DFT results

Task: estimate the HSE06 result for triclinic Fe<sub>5</sub>(TeO<sub>3</sub>)<sub>6</sub>Cl<sub>2</sub> in #1.
Answer: calculated band gap 1.17 eV

Task: estimate the HSE06 result for Sm3NpN4 in P2/c (remark: 4f levels left out).
Answer: calculated band gap 0.00 eV

Q: What does HSE06 give for Cs3Li2CeCl9 in P-3m1, trigonal?
A: The calculated band gap is 2.27 eV.

Q: What does HSE06 give for monoclinic Ca<sub>6</sub>As<sub>2</sub>PBr<sub>3</sub> in #12?
A: The calculated band gap is 2.18 eV.